DFT results

1. WMoB4 (P-3m1), P-3m1 order with 0% unlike pairs: PBE density of states within about 0.4 eV of the Fermi level 0.287 states/eV per atom
2. Cd2Bi2O7 (C2/m): PW91 (remark: doubtful) density of states within about 0.4 eV of the Fermi level 0.087 states/eV per atom
3. TaW5N6 (Pm): optB88-vdW density of states within about 0.4 eV of the Fermi level 0.459 states/eV per atom
4. Ta5V2C6Si (R3m): optB88-vdW density of states within about 0.4 eV of the Fermi level 0.476 states/eV per atom
5. Si7C3Ge4 (R3m), -1% biaxial strain in the (0001) plane: PBE density of states within about 0.4 eV of the Fermi level 0.150 states/eV per atom, mean in-plane stress, positive in tension -1.244 GPa
6. Ti2TaNbSi8 (Cm), -0.5% uniaxial strain along [001]: PBEsol density of states within about 0.4 eV of the Fermi level 0.400 states/eV per atom, energy relative to the unstrained cell 0.206 meV/atom, uniaxial stress, positive in tension -0.856 GPa
7. W3TiSe5Te3 (P3m1): rev-vdW-DF2 density of states within about 0.4 eV of the Fermi level 0.322 states/eV per atom
8. TaNb2N3 (C2/m), at 15 GPa: r2SCAN density of states within about 0.4 eV of the Fermi level 0.360 states/eV per atom